DFT results

According to LAK on r²SCAN geometries, an O atom (bonded to 3 In and 1 Zn; 3.33 Å from the defect) at an O vacancy (charge +2; the missing O was bonded to 2 In and 2 Zn; nearest metals In at 2.1 Å, Zn at 2.4 Å, In at 2.6 Å, Zn at 2.8 Å and Zn at 2.8 Å) in amorphous 5:1:3 indium-gallium-zinc oxide (remark: such values missed their lab check; a learned potential made the glass; includes a lasting rearrangement of the glass) has a NQCC C_Q for ¹⁷O of -1.73 MHz.
At the r²SCAN with semicore states level, an O atom (bonded to 2 Ga and 2 Zn at 1.86 to 2.17 Å) in amorphous 1:2:1 indium-gallium-zinc oxide (defect-free quenched configuration #7) (remark: such values missed their lab check; a learned potential made the glass; the sign means little, as η is near 1) shows a NQCC C_Q for ¹⁷O of 1.06 MHz.
At the LAK on r²SCAN geometries level, an O atom (bonded to 1 In and 3 Zn; 2.81 Å from the defect) at interstitial H (charge +1; as a hydroxyl; nearest metals Zn at 2.4 Å, Zn at 2.4 Å, Zn at 2.4 Å, Zn at 2.6 Å and In at 2.7 Å) in amorphous 1:1:4 indium-gallium-zinc oxide (remark: such values missed their lab check; a learned potential made the glass; includes a lasting rearrangement of the glass) shows a NQCC C_Q for ¹⁷O of 3.08 MHz.
According to r²SCAN with semicore states, an O atom (bonded to 1 Ga and 3 Zn at 1.94 to 2.13 Å) in amorphous In-Ga-Zn oxide (In:Ga:Zn = 1:1:2) (defect-free, quenched sample 8) (remark: such values missed their lab check; a learned potential made the glass) has a NQCC C_Q for ¹⁷O of -2.89 MHz.
According to r²SCAN with semicore states, an O atom (bonded to 4 In at 2.16 to 2.21 Å) in amorphous ternary oxide containing indium and gallium in a mole ratio of 2 to 1 (defect-free quenched configuration #8) (remark: such values missed their lab check; a learned potential made the glass) has a NQCC C_Q for ¹⁷O of -1.98 MHz.
According to LAK on r²SCAN geometries, an O atom (bonded to 2 Ga and 1 Zn; 2.87 Å from the defect) at an O vacancy with one H 2.5 Å away (charge -1; as H on metal; the missing O was bonded to 2 In and 2 Zn; the metals nearest to the vacant site are In at 1.7 Å, Zn at 1.8 Å, In at 2.1 Å, Zn at 2.3 Å and Ga at 3.4 Å) in InGaZnO4 in a low-density amorphous state at 5.24 g/cm³ (remark: such values missed their lab check; a learned potential made the glass; it may ionize in a larger cell; metals trap two of the electrons, and in HSE06 such forms are almost never as stable as charge +1) has a NQCC C_Q for ¹⁷O of 4.67 MHz.
At the LAK on r²SCAN geometries level, an O atom (bonded to 4 In; 2.55 Å from the defect) at interstitial H (charge -1; as H on metal; nearest metals In at 1.8 Å, In at 2.1 Å, In at 2.8 Å, In at 3.1 Å and In at 3.2 Å) in amorphous ternary oxide containing indium and zinc in a mole ratio of 5 to 1 (remark: such values missed their lab check; a learned potential made the glass; usually not the lowest form at this charge) shows a NQCC C_Q for ¹⁷O of -2.09 MHz.
At the r²SCAN level, an O atom (bonded to 3 In and 1 Zn; 3.38 Å from the defect) at an O vacancy (charge 0; the missing O was bonded to 2 In and 2 Zn; nearest metals Zn at 1.6 Å, Zn at 1.8 Å, In at 1.8 Å, In at 2.5 Å and Zn at 3.7 Å) in amorphous 3:1:1 indium-gallium-zinc oxide (remark: such values missed their lab check; a learned potential made the glass) shows a NQCC C_Q for ¹⁷O of -1.34 MHz and a η_Q of 0.78.
According to LAK on r²SCAN geometries, an O atom (bonded to 1 In and 2 Ga; 3.18 Å from the defect) at an O vacancy holding two H (charge +2; as one H on metal and a hydroxyl; the missing O was bonded to 3 Ga; nearest metals Ga at 1.9 Å, Ga at 2.0 Å, Ga at 2.4 Å, In at 3.3 Å and Ga at 3.3 Å) in amorphous In-Ga oxide (In:Ga = 1:1) (remark: such values missed their lab check; a learned potential made the glass) has a NQCC C_Q for ¹⁷O of 5.20 MHz.
According to LAK on r²SCAN geometries, an O atom (bonded to 2 In and 2 Zn; to 1 In and 2 Zn without the defect; 3.47 Å from the defect) at an O vacancy (charge +2; the missing O was bonded to 2 In and 2 Zn; nearest metals In at 2.2 Å, Zn at 2.3 Å, Zn at 2.5 Å, In at 2.7 Å and Zn at 2.9 Å) in amorphous ternary oxide containing indium and zinc in a mole ratio of 1 to 1 (remark: such values missed their lab check; a learned potential made the glass; includes a lasting rearrangement of the glass) has a NQCC C_Q for ¹⁷O of -0.90 MHz.
At the LAK on r²SCAN geometries level, an O atom (bonded to 1 In and 2 Ga; 2.54 Å from the defect) at an O vacancy (charge +2; the missing O was bonded to 1 In, 2 Ga and 1 Zn; nearest metals In at 2.1 Å, Zn at 2.3 Å, Ga at 2.4 Å, Ga at 2.4 Å and In at 2.8 Å) in amorphous 1:3:2 indium-gallium-zinc oxide (remark: such values missed their lab check; a learned potential made the glass) shows a NQCC C_Q for ¹⁷O of 3.79 MHz.
According to HSE06 on r²SCAN geometries, an O atom (bonded to 1 In and 2 Ga; 2.79 Å from the defect) at interstitial H (charge -1; as H on metal; nearest metals Ga at 1.6 Å, In at 2.4 Å, In at 3.1 Å, In at 3.3 Å and Ga at 3.6 Å) in amorphous In-Ga oxide (In:Ga = 3:1) (remark: such values missed their lab check; a learned potential made the glass; usually not the lowest form at this charge; includes a lasting rearrangement of the glass; the sign means little, as η is near 1) has a NQCC C_Q for ¹⁷O of -5.04 MHz.
At the LAK on r²SCAN geometries level, an O atom (bonded to 1 In and 2 Ga; 3.86 Å from the defect) at interstitial H (charge +1; as a hydroxyl; nearest metals Ga at 2.5 Å, In at 2.9 Å, In at 2.9 Å, Ga at 3.0 Å and Ga at 3.2 Å) in amorphous In-Ga oxide (In:Ga = 1:2) (remark: such values missed their lab check; a learned potential made the glass; the structure isn't a minimum in HSE06) shows a NQCC C_Q for ¹⁷O of 4.00 MHz.
According to LAK on r²SCAN geometries, an O atom (bonded to 3 In and 1 Ga at 2.11 to 2.26 Å) in amorphous 2:3:1 indium-gallium-zinc oxide (defect-free quenched configuration #6) (remark: such values missed their lab check; a learned potential made the glass) has a NQCC C_Q for ¹⁷O of 2.69 MHz.
At the r²SCAN with semicore states level, an O atom (bonded to 3 Ga at 1.87 to 1.96 Å) in amorphous ternary oxide containing indium and gallium in a mole ratio of 1 to 5 (defect-free quenched configuration #6) (remark: such values missed their lab check; a learned potential made the glass) shows a NQCC C_Q for ¹⁷O of 4.97 MHz.
According to r²SCAN, an O atom (bonded to 2 In and 1 Ga; 2.31 Å from the defect) at interstitial H (charge -1; as a hydroxyl; nearest metals Ga at 2.6 Å, Ga at 2.6 Å, In at 2.6 Å, Ga at 2.6 Å and In at 2.7 Å) in amorphous In-Ga-Zn oxide (In:Ga:Zn = 3:2:1) (remark: such values missed their lab check; a learned potential made the glass; it may ionize in a larger cell; metals trap two of the electrons, and in HSE06 such forms are almost never as stable as charge +1) has a NQCC C_Q for ¹⁷O of 4.92 MHz and a η_Q of 0.78.